C1 Cr1 Hf1 N1 (space group P3m1) by DFT-PBEsol → density 10.69 g/cm³, mean distance to the nearest neighbour 2.107 Å, lattice constant a 2.888 Å, lattice constant c 5.517 Å, mean distance from the Cr site to its 6 nearest neighbours 2.061 Å
Ti2WMoAl12 (space group P4/mmm) by EAM (force field) (remark: doubtful: it relaxed to a cell whose proportions differ from the given one's by over 8%) → bulk modulus 64 GPa